{"formula": "InGa3Se2S2", "sg": "P3m1", "case": "at 4.5 GPa", "xc": "HSE06@PBE", "calculated E_g^dir [eV]": 1.932}
{"formula": "WMoSe₂Te₂", "sg": "#156", "case": "external pressure of 1 GPa", "xc": "HSE06@PBE", "calculated E_g^dir [eV]": 1.797}
{"formula": "Pb₃Ti₂SnO₉", "sg": "#8", "case": "+4.5% shear deformation between [001] and [010]", "xc": "r2SCAN", "calculated E_g^dir [eV]": 2.884}
{"formula": "iodine pentoxide", "sg": "#14", "case": "(010) biaxial strain, ε_∥ = +3%, ε_⊥ = 0", "xc": "PBEsol", "calculated E_g^dir [eV]": 2.715}